DFT results

Q: What does hybrid DFT (HSE06) give for a pair made of Be replacing Ga and Al replacing Ga in β-gallia (No. 12) (charge +1, spin 1, on the Ga site with 4 O at a mean 1.84 Å and the Ga site with 6 O at a mean 2.00 Å, about C1 symmetry, nucleus: Ga with 6 O at 1.92 to 2.16 Å, 2.16 Å from the atom with the most spin) (remark: the isotropic part lacks core polarization)?
A: The ⁶⁹Ga isotropic hyperfine coupling is -18.7 MHz and the axial hyperfine coupling constant b of ⁶⁹Ga (with A∥ = a + 2b) is -0.40 MHz.

Task: estimate the r2SCAN on HSE06 geometries result for Ir replacing Ga in wurtzite gallium(III) nitride (No. 186) (charge +1, spin 1/2, about Cs symmetry, nucleus: Ga with 4 N at 1.94 to 1.99 Å, 3.25 Å from the atom with the most spin, mean of 2 alike) (remark: the isotropic part lacks core polarization; in a test radical the isotropic part was over 25% off the all-electron value).
Answer: ⁶⁹Ga isotropic hyperfine coupling 52.0 MHz and axial hyperfine coupling constant b of ⁶⁹Ga (with A∥ = a + 2b) 3.25 MHz